First-principles data

crystal & case & functional & remark & total adsorption energy of the two co-adsorbed reactants (negative for exothermic adsorption) [eV] & overall reaction energy at the best site identified (reactants and products both separated) [eV] \\
\hline
amorphous SiO2 with 4.1 Si-CH3 per nm² & etch step (*O)2Si(CH3)2 + HF(g) + HF(g) → (*O)2SiF(CH3) + CH4(g) + HF(g) (HF replacing CH3, with a second HF as the proton's relay), at the Si that starts bonded to O at 1.64, O at 1.65, C at 1.84 and C at 1.85 Å, whose 1.85 Å bond breaks, 1.45 nm² cell & HSE06-D3(BJ)//r2SCAN+rVV10 & not checked against measurements; one patch of a glass that a learned potential made; one site of one small amorphous model & -0.84 & -2.18 \\